Calculated properties

Q: What does r²SCAN give for Co2PbF6 [P-31m]?
A: The formation energy is -2.4 eV per atom.

Q: What does r²SCAN give for GaIrTi [P6_3/mmc]?
A: The formation energy is -0.8 eV per atom.

Task: estimate the GGA-PBEsol result for CrMnAs2 [Pmn21].
Answer: formation energy -0.3 eV per atom

Q: What does AM05 give for MoRu2Zn [Fm-3m]?
A: The formation energy is 0.0 eV per atom.

Task: estimate the HSE result for Pb2GeZnTe4 [Cmmm] (remark: doubtful: it includes the strain energy of another functional's geometry).
Answer: formation energy -0.2 eV per atom

Q: What does MACE-MPA-0 (machine-learned potential) give for Sn3Ge5S8 [Cm] (ordering with Cm symmetry, 38% of pairs unlike)?
A: The formation energy is -0.3 eV per atom.

Q: What does r2SCAN-L give for MoW4TaAs6 [P3m1] (remark: doubtful: it includes the strain energy of another functional's geometry)?
A: The formation energy is 0.4 eV per atom.

Q: What does LAK give for Li2PtY3 [P-3m1] (remark: doubtful: it includes the strain energy of another functional's geometry)?
A: The formation energy is -0.5 eV per atom.

Q: What does HSE give for In3RbNa2BiAs [P3m1] (remark: doubtful: it includes the strain energy of another functional's geometry)?
A: The formation energy is -0.2 eV per atom.

Task: estimate the GGA-PBEsol result for Bi4Au3AgO8 [Imm2].
Answer: formation energy -0.8 eV per atom

Task: estimate the SOGGA11 result for CoC4N2H4F2 [Cmmm] (remark: not the ground state; doubtful: it includes the strain energy of another functional's geometry).
Answer: formation energy -0.2 eV per atom

Q: What does GGA-PBEsol give for MgPb2Zn3Te6 [P3m1]?
A: The formation energy is -0.3 eV per atom.